DFT results

BOC(CH3)(CHC(CH3)(O)) adsorbed on Ru(10-11) | rev-vdW-DF2 | net adsorbate charge (Bader partitioning of the electron density) -0.74 e | change in work function due to adsorption of one adsorbate per 0.93 nm² -0.57 eV | highest harmonic vibrational frequency of the adsorbate 3033 cm⁻¹
CHNH2/Mo(321) | rev-vdW-DF2 | net adsorbate charge (Bader partitioning of the electron density) -0.54 e | change in work function due to adsorption of one adsorbate per 1.11 nm² -0.43 eV | highest harmonic vibrational frequency of the adsorbate 3433 cm⁻¹
(3-dimethylaminopropyl)dimethylindium adsorbed on α-cristobalite SiO2(101) with 4.9 single silanols per nm², coverage 0.61 per nm², intact | r2SCAN+rVV10 | Bader net charge on the adsorbed molecule or its fragments 0.06 e | vacuum energy level shift on adsorption -0.19 eV